We ran HSE06 ΔSCF on r2SCAN+rVV10 geometries on a Cl atom (bonded to Si, and to Al of the surface) of intact adsorbed SiCl4 on bare α-Al₂O₃ (0001) substrate (surface coverage 0.73 nm⁻²) (remark: not checked against measurements; at best metastable, as a reacted form is lower) and found that its core-level Cl 2p3/2 binding-energy shift (relative to Cl bonded to Si in gaseous SiCl4) is 0.07 eV.
We ran PBEsol ΔSCF on r2SCAN+rVV10 geometries on a Cl atom (in Cl3Hf; bonded to Hf; one of 3 alike) of the adsorbed product of the step Si-H* + HfCl4 → Si-HfCl3* + HCl on Si(110) with a full monolayer of H, one bound to each top Si atom (surface coverage 0.80 nm⁻²) (remark: not checked against measurements; the product may have lower forms) and found that its core-level Cl 2p3/2 binding-energy shift (relative to Cl bonded to Hf in gaseous HfCl4) is -1.75 eV.